Crystal; Space group; Case; Functional; Remark; Surface formation energy [J m⁻²]
tetragonal rutile tin dioxide; -; (101) facet, 13.3 Å film; DFT-PBEsol; -; 1.57
Cu4BaP2; No. 12; (110) facet, 3.8 Å film; MS0; doubtful: it includes the strain energy of another functional's geometry; 0.87
La4Sn2O; I4/mmm; (100) surface, 9.6 Å film; DFT-PBEsol; -; 0.92
AgRh2Zr2; No. 127; (100) facet, 3.7 Å film; SevenNet-l3i5 (machine-learned potential); -; 1.55
MnNbO4; I-4m2; (100) surface, 7.8 Å film; PET-OMat-S (machine-learned potential); -; 0.36
Ag2AsSe3; No. 44; (010) facet, 6.0 Å film; SG4; doubtful: it includes the strain energy of another functional's geometry; 0.19
UPS; No. 129; (100) facet, 7.4 Å film; DFT-PBEsol; -; 1.42
LaPt4CuGa2; R-3m; (11-20) surface, 10.6 Å film; r2SCAN+SOC; doubtful: it includes the strain energy of another functional's geometry; 1.37
Al2YLa; No. 123; (110) facet, 10.3 Å film; r2SCAN+rVV10; -; 1.14
discandium carbide (Sc2C); No. 164; (11-20) facet, 11.5 Å film; DFT-PBEsol; -; 1.72
Al2Ir6B; No. 225; (111) facet, 9.1 Å film; DFT-r2SCAN; -; 2.40
Mo2V; No. 139; (001) facet, 13.8 Å film; DFT (LDA); doubtful: it includes the strain energy of another functional's geometry; 4.06
Cs2GeCl5Br; No. 107; (100) facet, 14.7 Å film; DFT-PBEsol; -; 0.11
WVGe4; No. 12; (110) facet, 9.1 Å film; DFT-r2SCAN; -; 1.63
Cd2Zn2S3Te; R3m; (11-20) surface, 10.1 Å film; WC; doubtful: it includes the strain energy of another functional's geometry; 0.26
PdFeSb4; No. 14; (010) facet, 9.5 Å film; WC; doubtful: it includes the strain energy of another functional's geometry; 0.74
SnF3; No. 225; (001) facet, 13.0 Å film; DFT (LDA); doubtful: it includes the strain energy of another functional's geometry; 0.19
InPt2Y; No. 11; (010) facet, 8.7 Å film; DFT-PBEsol; -; 1.45
AuNiPdTi; No. 119; (100) facet, 11.5 Å film; PET-OMat-S (machine-learned potential); -; 1.82
Ti3Te; Pm-3m; (111) surface, 7.1 Å film; DFT-r2SCAN; -; 1.36
CdSiN2; No. 33; (010) facet, 13.3 Å film; SevenNet-0 (machine-learned potential); -; 1.50
Al3GaLa; No. 107; (100) facet, 10.6 Å film; DFT-HSE06; doubtful: it includes the strain energy of another functional's geometry; 0.95
Rh8Ir; No. 139; (001) facet, 3.8 Å film; PET-OMAD-S (machine-learned potential); -; 2.58
TbTiSi; P4/nmm; (100) surface, 6.0 Å film; DFT-PBEsol; -; 1.73
In3RhCa2; No. 194; (10-10) facet, 5.1 Å film; DFT-r2SCAN; -; 0.79
Zr3As2; No. 62; (001) facet, 10.1 Å film; DFT-PBEsol; -; 2.00
Al4Cu2Ti3; No. 12; (001) facet, 6.8 Å film; DFT (LDA); doubtful: it includes the strain energy of another functional's geometry; 1.92
Mg3Y3Pt2Al; P-62m; (10-10) surface, 19.3 Å film; HISS+SOC; doubtful: it includes the strain energy of another functional's geometry; 1.27
Zn2MgSSe2; No. 119; (100) facet, 6.0 Å film; SevenNet-0 (machine-learned potential); -; 0.43
ZrSnBr6; No. 148; (11-20) facet, 17.1 Å film; HISS; doubtful: it includes the strain energy of another functional's geometry; 0.11
Pb3TeO4I2; Amm2; (010) surface, 11.4 Å film; DFT-PBEsol; -; 0.48
nickel digermanide (NiGe2); No. 225; (311) facet, 8.5 Å film; DFT-PBEsol; -; 1.13